Calculated properties

Within r2SCAN+rVV10, Mg-doped wurtzite BeO with Mg on 16.7% of cation sites (stress-free, one quasi-random Be40Mg8O48 cell) is found to have a mean Born effective charge of Be (perpendicular to c) of 1.82 e, a mean Born effective charge of Be (along c) of 1.86 e, a mean Born effective charge of Mg (perpendicular to c) of 1.89 e, a mean Born effective charge of Mg (along c) of 2.03 e, a mean Born effective charge of O (perpendicular to c) of -1.83 e and a mean Born effective charge of O (along c) of -1.89 e.
Within r2SCAN+rVV10, Mg-doped wurtzite BeO with Mg on 4.17% of cation sites (stress-free, one quasi-random Be46Mg2O48 cell) is found to have a mean Born effective charge of Be (perpendicular to c) of 1.81 e, a mean Born effective charge of Be (along c) of 1.86 e, a mean Born effective charge of Mg (perpendicular to c) of 1.91 e, a mean Born effective charge of Mg (along c) of 2.02 e, a mean Born effective charge of O (perpendicular to c) of -1.81 e and a mean Born effective charge of O (along c) of -1.87 e.
vacancy-compensated Be-doped Pca2₁ HfO2, Be on 9.38% of cation sites and vacancies on 4.69% of O sites (stress-free, one quasi-random Hf29Be3O61 cell) was studied in r2SCAN+rVV10 (remark: the polar phase is strongly distorted; a more distorted form of the stress-free polar phase is lower), where its mean Born effective charge of Be equals 2.11 e, its mean Born effective charge of Hf equals 5.10 e and its mean Born effective charge of O equals -2.53 e.
t-HfO2:Be (P42/nmc) with 6.25% Be on the cation sublattice and 3.12% charge-compensating V_O on the O sublattice (stress-free, one quasi-random Hf30Be2O62 cell) was studied in r2SCAN+rVV10 (remark: the tetragonal cell is distorted, and is tetragonal only on average), where its mean Born effective charge of Be equals 1.99 e, its mean Born effective charge of Hf equals 5.16 e and its mean Born effective charge of O equals -2.56 e.
Within r2SCAN+rVV10, wurtzite-phase BeO (stress-free) is found to have a mean Born effective charge of Be (perpendicular to c) of 1.81 e, a mean Born effective charge of Be (along c) of 1.86 e, a mean Born effective charge of O (perpendicular to c) of -1.81 e and a mean Born effective charge of O (along c) of -1.86 e.
Within r2SCAN+rVV10, polar orthorhombic (Pca21) ZrO2 with Be on 3.12% of the cation sites and compensating vacancies on 1.56% of the O sites (stress-free, one quasi-random Zr31BeO63 cell) is found to have a mean Born effective charge of Be of 1.99 e, a mean Born effective charge of Zr of 5.36 e and a mean Born effective charge of O of -2.67 e.
Be-substituted m-phase ZrO2 (P21/c) with a Be cation fraction of 6.25% and a compensating O-vacancy fraction of 3.12% (stress-free, one quasi-random Zr30Be2O62 cell) was studied in r2SCAN+rVV10, where its mean Born effective charge of Be equals 1.99 e, its mean Born effective charge of Zr equals 5.22 e and its mean Born effective charge of O equals -2.59 e.
wurtzite BeO with Mg on 41.7% of the cation sites (stress-free, one quasi-random Be28Mg20O48 cell) was studied in r2SCAN+rVV10, where its mean Born effective charge of Be (perpendicular to c) equals 1.82 e, its mean Born effective charge of Be (along c) equals 1.85 e, its mean Born effective charge of Mg (perpendicular to c) equals 1.87 e, its mean Born effective charge of Mg (along c) equals 2.01 e, its mean Born effective charge of O (perpendicular to c) equals -1.84 e and its mean Born effective charge of O (along c) equals -1.92 e.
Within r2SCAN+rVV10, t-Hf0.5Zr0.5O2:Be (P42/nmc) with 3.12% Be on the cation sublattice and 1.56% charge-compensating V_O on the O sublattice (clamped to the polar phase's (001) plane at +2% biaxial strain, in its own lowest orientation, one quasi-random Zr16Hf15BeO63 cell) (remark: the tetragonal cell is distorted, and is tetragonal only on average) is found to have a mean Born effective charge of Be of 2.01 e, a mean Born effective charge of Hf of 5.18 e, a mean Born effective charge of Zr of 5.26 e and a mean Born effective charge of O of -2.60 e.